InLiNa2Br2Cl4 [P1] (-0.8% uniaxial strain along [100]) was studied in r²SCAN (remark: without LO-TO splitting), where its top optical phonon equals 272 cm-1.